[r2SCAN] AuInMg6 (space group P4/mmm, No. 123): interband ε2 (0.5 eV) = 148, interband ε2 (0.75 eV) = 47, interband ε2 (1 eV) = 29, interband ε2 (1.25 eV) = 32, interband ε2 (1.5 eV) = 38, interband ε2 (2 eV) = 18
[r2SCAN] CaPd6Ag5 (space group Immm): mean Bader charge (Ca) = 1.33 e, mean Bader charge (Pd) = -0.27 e, mean Bader charge (Ag) = 0.06 e
[r2SCAN] CaFSe2Y (space group P4/nmm, No. 129): mean electron mass = 0.36 m_e
[r2SCAN+rVV10] C8H14O12Sr2 (space group P2_1/c, No. 14): mean electron mass = 5.00 m_e
[r2SCAN] PSb2Sc4Se (space group P2/m, No. 10): field gradient Vzz (P) = -0.43 ×10²¹ V/m², field gradient's asymmetry (P) = 0.10, field gradient Vzz (Se) = -2.63 ×10²¹ V/m², field gradient's asymmetry (Se) = 0.12
[r2SCAN+U shifted to the HSE06 gap] FeMoO7Sr3 (space group I4mm, No. 107): refractive index at 589 nm (across c) = 2.37, refractive index at 589 nm (along c) = 2.46
[r2SCAN] VRh2Cu (space group Fm-3m): reflectance (450 nm) = 71 %, reflectance (550 nm) = 72 %, reflectance (633 nm) = 65 %, reflectance (650 nm) = 66 %
[r2SCAN+U] orthorhombic europium manganite: mean Bader charge (Eu) = 1.96 e, mean Bader charge (Mn) = 1.86 e, mean Bader charge (O) = -1.28 e
[r2SCAN+rVV10] Ba6BiSb2P (space group P21/c): distance to the next valence band = 0.00 eV
[r2SCAN] Au4In2Rb (space group I4/mcm, No. 140): permittivity at 633 nm (ε1) = -3.0, permittivity at 633 nm (ε2) = 11
[r2SCAN] AlLa (space group Pbcm, No. 57): electrons per atom (filled shells, La 5d) = 2.3, band centre from the Fermi level (filled shells, La 5d) = -1.65 eV, electrons per atom (filled shells, La 4f) = 0.1, band centre from the Fermi level (filled shells, La 4f) = -1.07 eV, electrons per atom (filled shells, Al 3p) = 2.1, band centre from the Fermi level (filled shells, Al 3p) = -1.99 eV
[r2SCAN+rVV10] CaCm2Te4 (space group P2/m, No. 10): mean electron mass = 0.45 m_e